Computed values

Ru2NiCu (space group P4/mmm), Mn on the Cu site (Mn(Cu)), substitution level 1/9 by DFT-HSE06 (remark: doubtful: it includes the strain energy of another functional's geometry) => substitution energy E_sub -2.68 eV
MgAgSe2O6 (space group C2/m), I on the Se site (I(Se)), substitution level 1/6 by DFT-r2SCAN (remark: doubtful) => substitution energy E_sub 1.51 eV
Sr2Pd5Au5 (space group Pmmm), Ba on the Sr site (Ba(Sr)) (next to 6 Au and 12 Pd), substitution level 1/4 by DFT-PBEsol => substitution energy E_sub 0.04 eV
ordered Si0.5Ge0.25Sn0.25 (space group I2_12_12_1), P on the Si site (P(Si)) (next to 2 Ge and 2 Si), substitution level 1/16 by r2SCAN+rVV10 => substitution energy E_sub 0.43 eV
Pt3In2 (space group P63/mmc), Hg substituting for In (site 2 of 3), 1 in 16 by DFT-PBEsol (remark: doubtful) => substitution energy E_sub 1.15 eV
scheelite-type strontium molybdate, Ti on the Mo site (Ti(Mo)), substitution level 1/4 by r2SCAN+D3(BJ)-ATM => substitution energy E_sub 2.30 eV
A7 antimony, Ti at a substitutional site (Ti(Sb)), substitution level 1/32 by BEEF-vdW (remark: doubtful: it includes the strain energy of another functional's geometry) => substitution energy E_sub 1.09 eV
Na2TlSbI6 (space group R3), Pb on the Na site (Pb(Na)) (site 1 of 2), substitution level 1/8 by SevenNet-0 (machine-learned potential) => substitution energy E_sub 1.14 eV
Mg2Rh (space group P-62m), In on the Mg site (In(Mg)) (12-fold site), substitution level 1/18 by DFT-PBEsol => substitution energy E_sub -0.17 eV
Ag5Al7 (space group Pm), Au substituting for Ag (site 1 of 4), 1 in 10 by DFT-r2SCAN => substitution energy E_sub -0.61 eV
SrPtCuZn (space group R3m), Ag substituting for Zn, 1 in 8 by r2SCAN+D3(BJ)-ATM (remark: doubtful) => substitution energy E_sub 0.94 eV
CaCuSb (space group P6_3/mmc), Sr on the Ca site (Sr(Ca)), substitution level 1/8 by DFT-r2SCAN => substitution energy E_sub -0.06 eV
ordered InP0.4As0.2Sb0.4 (space group I-4m2), Pb on the In site (Pb(In)) (next to 2 P and 2 Sb), substitution level 1/25 by r2SCAN+rVV10 (remark: doubtful: the k-mesh, or the interpolation on it, may be too coarse) => substitution energy E_sub 1.18 eV
YV6Sn6 (space group P6/mmm), Sb on the Sn site (Sb(Sn)) (6-fold site), substitution level 1/18 by DFT-HSE06 (remark: doubtful: it includes the strain energy of another functional's geometry) => substitution energy E_sub -0.37 eV
HfSi2 (space group C2/c), Ga substituting for Hf, 1 in 10 by DFT-r2SCAN => substitution energy E_sub 4.34 eV
RbSnBi (space group P6_3mc), Ga on the Sn site (Ga(Sn)), substitution level 1/8 by r2SCAN+rVV10 => substitution energy E_sub 0.57 eV